Computed values

With DFT-PBEsol, we obtain for FH4K5 in R-3m (+3.6% shear strain between [0001] and [11-20]) an energy difference ΔE with respect to the unstrained lattice of 1.149 meV/atom and a σ_shear of 0.484 GPa.
With revTPSS, we obtain for half-Heusler RuTeZr (+2.4% uniaxial strain along [111], other dimensions held) an energy difference ΔE with respect to the unstrained lattice of 8.234 meV/atom and a uniaxial stress (tension positive) of 5.288 GPa.
Calculations on As2S6Ti in R3 (+1.5% biaxial strain in the (0001) plane) with rVV10 yield an energy difference ΔE with respect to the unstrained lattice of 2.483 meV/atom and a mean in-plane stress (negative in compression) of 1.069 GPa.
Calculations on Te in P3_121 (+3% shear strain between [0001] and [1-100]) with DFT (LDA) (remark: doubtful: it relaxed to a cell whose proportions differ from the given one's by over 8%) yield an energy difference ΔE with respect to the unstrained lattice of 4.661 meV/atom and a σ_shear of 1.583 GPa.
With DFT-PBEsol, we obtain for ordered Cd0.4Hg0.6Te in R3m (-3% biaxial strain in the (0001) plane) an energy difference ΔE with respect to the unstrained lattice of 14.76 meV/atom and a mean in-plane stress (negative in compression) of -2.316 GPa.
With DFT-HSE06, we obtain for Ba2MnTeO6 in Fm-3m (+1.5% biaxial strain in the (001) plane, other dimensions held) (remark: not the ground state; doubtful: two programs disagree under PBEsol) an energy difference ΔE with respect to the unstrained lattice of 5.204 meV/atom.
With DFT-r2SCAN, we obtain for Mg2SiO4 in Cmc21 (+2.4% biaxial strain in the (001) plane) an energy difference ΔE with respect to the unstrained lattice of 11.16 meV/atom and a mean in-plane stress (negative in compression) of 7.995 GPa.
With DFT-PBEsol, we obtain for SiSn in P-6m2 (+1.6% biaxial strain in the (0001) plane) an energy difference ΔE with respect to the unstrained lattice of 5.690 meV/atom and a mean in-plane stress (negative in compression) of 2.076 GPa.
With DFT-PBEsol, we obtain for ordered CsK0.5Rb0.5PtC2 in Cm (-2% biaxial strain in the (010) plane) an energy difference ΔE with respect to the unstrained lattice of 12.19 meV/atom and a mean in-plane stress (negative in compression) of -3.808 GPa.
Calculations on ordered Mg0.75Zn0.25O in Cmmm (+2% biaxial strain in the (001) plane, other dimensions held) with DFT (LDA) yield an energy difference ΔE with respect to the unstrained lattice of 9.422 meV/atom and a mean in-plane stress (negative in compression) of 7.852 GPa.
Calculations on chalcopyrite BCuSe2 (+3% uniaxial strain along [110]) with PET-MAD-S 1.6 (machine-learned potential) yield an energy difference ΔE with respect to the unstrained lattice of 5.842 meV/atom and a uniaxial stress (tension positive) of 3.608 GPa.
Calculations on Cl6LiRbSn in P312 (+0.8% biaxial strain in the (0001) plane) with PET-OMat-S+D3(BJ) (machine-learned potential) yield an energy difference ΔE with respect to the unstrained lattice of 0.309 meV/atom and a mean in-plane stress (negative in compression) of 0.210 GPa.
Calculations on coesite (SiO2) in C2/c (-0.5% biaxial strain in the (010) plane) with non-SCC DFTB (tight binding) yield an energy difference ΔE with respect to the unstrained lattice of 0.421 meV/atom and a mean in-plane stress (negative in compression) of -1.192 GPa.
With PET-OMat-S+D3(BJ) (machine-learned potential), we obtain for Hf2SSe5Sn in Cm (+3% uniaxial strain along [010]) an energy difference ΔE with respect to the unstrained lattice of 6.154 meV/atom and a uniaxial stress (tension positive) of 2.678 GPa.
Calculations on As2Ga3P in I-4m2 (-1.2% biaxial strain in the (001) plane) with GFN1-xTB (tight binding) yield an energy difference ΔE with respect to the unstrained lattice of 1.976 meV/atom and a mean in-plane stress (negative in compression) of -1.149 GPa.
With PET-OMAD-S (machine-learned potential), we obtain for GeSi2 in I-4m2 (+2.4% uniaxial strain along [001], other dimensions held) an energy difference ΔE with respect to the unstrained lattice of 4.645 meV/atom and a uniaxial stress (tension positive) of 2.975 GPa.
With DFT-r2SCAN, we obtain for chalcostibite CuSbS2 in Pnma (-2.4% biaxial strain in the (001) plane, other dimensions held) an energy difference ΔE with respect to the unstrained lattice of 10.52 meV/atom and a mean in-plane stress (negative in compression) of -3.559 GPa.
Calculations on AsNOTh2 in P3m1 (+1.5% biaxial strain in the (0001) plane, other dimensions held) with DFT-PBEsol yield an energy difference ΔE with respect to the unstrained lattice of 8.351 meV/atom and a mean in-plane stress (negative in compression) of 4.427 GPa.
Calculations on wurtzite AsGa in P6_3mc (+1.5% biaxial strain in the (11-20) plane) with r²SCAN+D3(BJ)-ATM yield an energy difference ΔE with respect to the unstrained lattice of 5.135 meV/atom and a mean in-plane stress (negative in compression) of 2.399 GPa.
With PET-OMat-S (machine-learned potential), we obtain for AgMnO2 in C2/m (+2% biaxial strain in the (100) plane, other dimensions held) (remark: not the ground state) an energy difference ΔE with respect to the unstrained lattice of 10.28 meV/atom and a mean in-plane stress (negative in compression) of 5.999 GPa.
With DFT-PBEsol, we obtain for La4N2S3 in C2/c (+3% uniaxial strain along [010]) an energy difference ΔE with respect to the unstrained lattice of 6.764 meV/atom and a uniaxial stress (tension positive) of 3.064 GPa.
With rVV10, we obtain for Cu2SnCl6 in R3 (-3% biaxial strain in the (0001) plane) an energy difference ΔE with respect to the unstrained lattice of 8.853 meV/atom and a mean in-plane stress (negative in compression) of -2.178 GPa.
Calculations on LaLuO6Y2 in P3m1 (-1.5% biaxial strain in the (0001) plane) with MACE-MPA-0 (machine-learned potential) yield an energy difference ΔE with respect to the unstrained lattice of 5.078 meV/atom and a mean in-plane stress (negative in compression) of -3.921 GPa.
Calculations on SeZn in P3m1 (+1% biaxial strain in the (0001) plane) with vdW-DF-cx yield an energy difference ΔE with respect to the unstrained lattice of 1.712 meV/atom and a mean in-plane stress (negative in compression) of 1.001 GPa.